DFT results

Calculations on WSb2 (I4/mcm) with HSE06 hybrid DFT yield a theoretical Eg of 0.0 eV.

Calculations on HfZrInAl (P4mm) (on the lattice of HfTiInAl) with r2SCAN meta-GGA (remark: doubtful) yield a ρλ along the c-axis of 32.18 10⁻¹⁶ Ω m².

Calculations on Ba2Au4ZnGaIn2 (C222) (+2% biaxial strain in the (001) plane) with optB88-vdW (remark: doubtful) yield a density of states within about 0.2 eV of the Fermi energy of 0.546 states/eV per atom.

Calculations on TaNb3Pd4 (I4/mmm) with SevenNet-0 (machine-learned potential) yield an arithmetic mean of the Voigt and Reuss shear moduli of 33.67 GPa, a Hill-averaged Young's modulus of 95.58 GPa, a Γ-point frequency of the computational cell's topmost phonon branch of 186.5 cm-1, an energy of mixing ΔE_mix (reference states: NbPd and TaPd, both in space group P4/mmm) of -5.566 meV/atom and a Poisson's ratio νH in the Hill approximation of 0.420.

Calculations on CuHg2GaSe4 (I-4) (+2.25% shear strain between [110] and [001]) with r2SCAN meta-GGA (remark: without LO-TO splitting) yield a highest phonon wavenumber at q = 0 (without LO–TO splitting) of 239 cm-1.

Calculations on Mg3TaN3 (Cmcm) with DFT (PBEsol) (remark: without LO-TO splitting) yield a highest phonon wavenumber at q = 0 (without LO–TO splitting) of 847 cm-1.

Calculations on Pb4ZnS4Te (Imm2) with PET-MAD-S 1.6 (machine-learned potential) yield a ΔEf of -0.5 eV per atom.

With DFT-LDA, we obtain for GeSc2Te4 (R-3m) (+0.5% biaxial strain in the (0001) plane) an E_strain of 0.409 meV/atom and a mean in-plane stress (negative in compression) of 0.466 GPa.

Calculations on Cs2AuAs (Cmcm) (P = 2 GPa) with r2SCAN meta-GGA yield a volume of 34 Å^3/atom.

With DFT (PBEsol), we obtain for BeZn4S3Te2 (R3m) (+2% biaxial strain in the (10-10) plane) (remark: without LO-TO splitting) a highest phonon wavenumber at q = 0 (without LO–TO splitting) of 487 cm-1.

As measured, unstrained GeSe2 (amorphous) has an optical gap of 2.25 eV. Calculations on GeSe2 (I-42d) (at the lattice parameters of GeS2) with DFT (PBEsol) yield a theoretical Eg of 0.7 eV.

With GW (G₀W₀@HSE06), we obtain for Tl3TeBr (C2/m) (under biaxial strain of +1.5% in the (100) plane) a theoretical direct band gap of 1.338 eV.

Calculations on HfRhPt (Imm2) with r²SCAN+SOC yield a density of states within about 0.2 eV of the Fermi energy of 0.892 states/eV per atom and a mean carrier speed at the Fermi energy of 2.918 10⁵ m/s.

With r²SCAN+rVV10, we obtain for ZrTaSi2 (Pmc2_1) a density of states within about 0.4 eV of the Fermi energy of 0.416 states/eV per atom.

Calculations on IrAlF6 (R-3) with HISS yield a volume of 12 Å^3/atom.

With r2SCAN meta-GGA, we obtain for Ge2SSe (I-42d) a lowest optical-branch frequency at the BZ center (negative for an imaginary mode) of -156.6 cm-1.